orthorhombic Sn<sub>3</sub>SbTe<sub>2</sub> (space group Pnma); r2SCAN+rVV10; ΔE<sub>f</sub>: -0.2 eV per atom
chalcopyrite CuGaS<sub>2</sub> (space group I-42d); DFT (r2SCAN); ΔE<sub>f</sub>: -0.7 eV per atom
monoclinic Ni<sub>2</sub>V<sub>4</sub>O<sub>9</sub> (space group Cc); r2SCAN+U+rVV10; ΔE<sub>f</sub>: -2.1 eV per atom
orthorhombic Pd<sub>3</sub>Se (space group Cmcm); DFT (r2SCAN); ΔE<sub>f</sub>: -0.2 eV per atom
orthorhombic CaPdZn (space group Pnma); DFT (r2SCAN); ΔE<sub>f</sub>: -0.6 eV per atom
Cu6Mn9O20 (space group Cm); r2SCAN+U+rVV10; ΔE<sub>f</sub>: -1.6 eV per atom
monoclinic Sc<sub>3</sub>RhC<sub>4</sub> (space group C2/m); DFT (r2SCAN); ΔE<sub>f</sub>: -0.6 eV per atom
Fe2TaAl (space group P4/mmm); DFT (r2SCAN); ΔE<sub>f</sub>: -0.2 eV per atom